Simulation summary

* BaCa3Pd(10-10) surface [P63/mmc], 7.0 Å film: DFT-PBEsol work function 2.66 eV
* Hg6SeTe5 [P2], Vac_{Te}^0 (site 1 of 3), 24-atom cell: hybrid DFT (HSE06) computed maximum bandgap in the neighbourhood of the Fermi energy 1.502 eV, computed occupied-unoccupied gap 1.502 eV
* MnFeZrSi2 [I-4m2], Mo_{Zr}, 1 in 5: TM density of states within about 0.4 eV of the Fermi energy 0.638 states/eV per atom, spin polarization near the Fermi level -18.44 %, total spin moment per cell 21.34 μ_B, largest local spin magnetic moment μ_spin 2.447 μ_B
* ordered In0.5Ga0.5S(010) surface [P21/m], 7.3 Å film: HISS computed electronic band gap 2.55 eV
* Ta3Al2(100) surface [P4/mbm], 17.3 Å film: hybrid DFT (HSE06) (remark: doubtful: it includes the strain energy of another functional's geometry) surface energy 2.97 J/m^2
* HfZrCSb [P-3m1], Vac_{Hf}^0, 32-atom cell, from the pure elements: PET-OMAD-S (machine-learned potential) ΔE_f 3.96 eV
* Ti5CuAl4 [P4/mmm], Vac_{Cu}^0, 40-atom cell: DFT-PBEsol density of states within about 0.4 eV of the Fermi energy 0.933 states/eV per atom
* CaMgLaAg [P4mm], Vac_{La}^0, 32-atom cell: DFT-PBEsol density of states within about 0.4 eV of the Fermi energy 0.855 states/eV per atom
* SiO2 [P1], Nb substituting for Si (site 2 of 4), 25% Nb: DFT-PBEsol total spin moment per cell 1 μ_B
* MnCo5Ga6(001) surface [Immm], 18.0 Å film: DFT-PBEsol density of states within about 0.2 eV of the Fermi energy 0.592 states/eV per atom, spin polarization near the Fermi level -22.38 %, largest local spin magnetic moment μ_spin 2.865 μ_B
* Y2PtNi3Si4 [P-4m2], Vac_{Y}^0, 30-atom cell, from the pure elements: DFT (r2SCAN) ΔE_f 4.78 eV
* ordered Hf0.5Ti0.5O2 [P-421m], Cl_{O} (next to 2 Hf and 1 Ti), 1 in 16: DFT (r2SCAN) total spin moment per cell 1 μ_B, largest local spin magnetic moment μ_spin 0.422 μ_B